{"formula": "bare ruthenium (0001) substrate compared with GaN(0001) whose uppermost Ga sites are 75% OH-capped and 25% H2O-capped", "case": "initial uptake of tricarbonyl(trimethylenemethane)ruthenium with no inhibitor, precursor pressure at the surface 10 Pa", "xc": "transition-state theory on rev-vdW-DF2//r2SCAN+rVV10 (no better than guessing on published processes)", "remark": "this method missed its lab check on sticking probabilities; first steps on ideal surfaces, not a film's selectivity; the limits are for a further step that takes 1 s or no time; the slab has a lower form; this approach missed its lab check on selectivity; uptake on Ru(0001) may be too high", "lower bound on the orders of magnitude by which uptake is faster on Ru(0001) than on GaN at 150 °C": 16.5, "lower bound on the orders of magnitude by which uptake is faster on Ru(0001) than on GaN at 250 °C": 14.3, "lower bound on the orders of magnitude by which uptake is faster on Ru(0001) than on GaN at 350 °C": 12.8, "orders of magnitude by which uptake on Ru(0001) is faster than on GaN at 150 °C, upper limit": 20.5, "orders of magnitude by which uptake on Ru(0001) is faster than on GaN at 250 °C, upper limit": 17.3, "orders of magnitude by which uptake on Ru(0001) is faster than on GaN at 350 °C, upper limit": 15.1}